Within HSE, LiSb$_{3}$O$_{4}$Cl$_{2}$ (Amm2) is found to have a calculated band gap of 2.9 eV.